When orthorhombic Zn2Cu2Hf [Pmmn, orthorhombic] is calculated with r²SCAN, the occupation n_5d per Hf atom is 3.5, the Hf 5d-band center vs. EF (occupied states) is -2.22 eV, the occupation n_3d per Cu atom is 9.7, the Cu 3d-band center vs. EF (occupied states) is -3.22 eV, the occupation n_3d per Zn atom is 9.9 and the Zn 3d-band center vs. EF (occupied states) is -7.47 eV.
We ran r²SCAN on tetragonal NiCo3Y2Ge4 [P-4m2, tetragonal] and found that its occupation n_4s per Ge atom is 1.4, its Ge 4s-band center vs. EF (occupied states) is -9.17 eV, its occupation n_4p per Ge atom is 3.0 and its Ge 4p-band center vs. EF (occupied states) is -3.50 eV.
We ran r²SCAN on orthorhombic Rh5Hf6Mg [Immm, orthorhombic] and found that its occupation n_5d per Hf atom is 3.0, its Hf 5d-band center vs. EF (occupied states) is -2.80 eV, its occupation n_4d per Rh atom is 8.3 and its Rh 4d-band center vs. EF (occupied states) is -3.26 eV.
When monoclinic Al3Ni7La2 [P2/m, monoclinic] is calculated with r²SCAN, the occupation n_5d per La atom is 2.5, the La 5d-band center vs. EF (occupied states) is -2.68 eV, the occupation n_4f per La atom is 0.2, the La 4f-band center vs. EF (occupied states) is -1.87 eV, the occupation n_3d per Ni atom is 8.9 and the Ni 3d-band center vs. EF (occupied states) is -1.84 eV.